DFT results

According to r2SCAN+rVV10, Ga5Co2Sr [Immm] has a ΔEf of -0.30 eV atom⁻¹.

At the DFT (PBEsol) level, ordered Hf0.2Ti0.8C [I4/m] shows a ΔEf of -0.91 eV atom⁻¹.

According to AM05, K2CdSbH [P21/m] (remark: doubtful: it includes the strain energy of another functional's geometry) has a ΔEf of -0.36 eV atom⁻¹.

At the PET-OMat-S (machine-learned potential) level, VTiHfS4Te2 [Cm] (remark: doubtful: it includes the strain energy of another functional's geometry) shows a ΔEf of -1.00 eV atom⁻¹.